Simulation summary

[rev-vdW-DF2] P adatom on the ferromagnetic Ni(100) surface, 1.8 P atoms per nm², energetically preferred site: largest displacement of a host atom = 0.08 Å, strain energy of the host lattice = 0.08 eV
[rev-vdW-DF2] TS for N penetration into the Si/Ti-terminated Ti5Si3(0001) surface, the least strongly bound of 4.2 N/nm² adsorbed atoms (2 per cell), the others staying on the surface, on the path between its preferred site in the top 2.15 Å and its preferred site 2.15 to 4.3 Å below the surface: largest displacement of a host atom (in the cell, from all its N atoms together) = 0.24 Å, strain energy of the host lattice (in the cell, from all its N atoms together) = 0.68 eV